DFT results

| crystal | space group | system | theory | lattice constant a [Å] | lattice constant b [Å] | lattice constant c [Å] | mean distance from the doped site to its 4 nearest neighbours [Å] | change in volume per atom [%] |
|---|---|---|---|---|---|---|---|---|
| orthorhombic ytterbium silver selenide YbAgSe2 | P212121, orthorhombic | Hg-on-Ag substitution, 1 in 8 | r2SCAN | 4.245 | 6.726 | 13.78 | 2.712 | 0.827 |